bcc titanium
functional: WC
DOS within ~0.2 eV of EF: 2.171 states/eV per atom
mean Fermi velocity ⟨vF⟩: 3.101 10⁵ m/s
energy relative to hcp: 104.3 meV atom⁻¹

In2CeAs2 [P-3m1]
functional: PBE
remark: doubtful
DOS within ~0.2 eV of EF: 1.698 states/eV per atom

D019 Ti3Sn [P6_3/mmc], at a pressure of 12 GPa
functional: WC
DOS within ~0.2 eV of EF: 0.954 states/eV per atom

Ir-Rh-Co compound IrRhCo2 [Cm], uniaxial strain ∥ [010]: -1%
functional: TPSS
DOS within ~0.2 eV of EF: 1.415 states/eV per atom
mean Fermi velocity ⟨vF⟩: 3.015 10⁵ m/s
spin polarization near the Fermi level: -2.43 %
highest spin moment of any atom: 1.330 Bohr magnetons

eta-AuSn4 [Ccce], -3.6% biaxial strain in the (100) plane, other dimensions held
functional: PBE
DOS within ~0.2 eV of EF: 0.407 states/eV per atom
strain-induced change in total energy: 29.21 meV atom⁻¹
average in-plane stress (tensile positive): -5.589 GPa

scandium yttrium nitride (Sc2YN3) [I4/mmm]
functional: LDA
DOS within ~0.2 eV of EF: 0.028 states/eV per atom

TiReS3Se [P3m1]
functional: PBE+D3(BJ)
DOS within ~0.2 eV of EF: 0.642 states/eV per atom

4H-gold [P6_3/mmc], uniaxial strain ∥ [0001]: -0.75%
functional: PW91
remark: doubtful: the k-mesh, or the interpolation on it, may be too coarse
DOS within ~0.2 eV of EF: 0.293 states/eV per atom

B11 TiAg, +1.6% biaxial strain in (110), no Poisson relaxation
functional: PBEsol
DOS within ~0.2 eV of EF: 0.485 states/eV per atom
mean Fermi velocity ⟨vF⟩: 3.684 10⁵ m/s
strain-induced change in total energy: 6.055 meV atom⁻¹
average in-plane stress (tensile positive): 3.835 GPa

manganese gallium nitride (Mn3GaN) [Pm-3m], +1% isotropic strain within the (001) plane
functional: LDA
DOS within ~0.2 eV of EF: 0.734 states/eV per atom
spin polarization near the Fermi level: -26.97 %
highest spin moment of any atom: 1.009 Bohr magnetons
observed: unstrained Mn3GaN (cubic, Pm-3m): ordered moment = 2.34 μB (for Mn, 4.2 K)

MnP-type palladium monogermanide
functional: r2SCAN
DOS within ~0.2 eV of EF: 0.235 states/eV per atom

Sr-Al-Ga compound SrAlGa [P-6m2]
functional: r2SCAN
DOS within ~0.2 eV of EF: 0.441 states/eV per atom
mean Fermi velocity ⟨vF⟩: 5.314 10⁵ m/s